First-principles data

- compacted amorphous SiO<sub>2</sub>, one CO2 molecule, transition state at a single cell's bottleneck: centre to nearest atom of the empty glass 2.11 Å, ring composition 8 Si and 8 O, shortest guest–glass separation C···O 2.43 Å: r²SCAN+rVV10 (remark: the glass is a bond-switching model; a lower path may be missing) net Bader charge on the molecule -0.06 e, longest molecular bond length 1.168 angstrom, largest single-atom displacement of the glass network 0.79 angstrom, glass strain energy 1.33 eV
- C in Fd-3m, interstitial C, charge -2, atom: C with 3 C at 1.33 to 1.40 Å, bonded to the defect's own C: r²SCAN ΔSCF (remark: such values missed their lab check) ΔE<sub>B</sub>(C 1s) relative to the perfect crystal -7.02 eV, C 1s initial-state CLS vs. defect-free bulk -6.58 eV, ΔE<sub>B</sub>(C 1s) due to final-state effects (vs. the pristine host) -0.44 eV
- Ru at the fcc Cu Σ13 (431)[-111] symmetric tilt boundary, A = 0.98 nm² per solute: DFT-r2SCAN (remark: only its sign was checked against measurements) Δ(2γ_int) per solute atom in the Rice-Wang model, solute at its most stable site on either fracture surface (negative = embrittling) 0.13 eV, ΔW<sub>sep</sub> (solute at its lowest-energy fracture-surface site) 0.02 J/m2
- COH* → CO* + H* on the Si-terminated C54-TiSi<sub>2</sub>(111) surface: r²SCAN+rVV10//rev-vdW-DF2 (remark: the same calculation in rev-vdW-DF2 missed its lab check) intrinsic activation energy of the surface step, from the adsorbed reactant 0.65 eV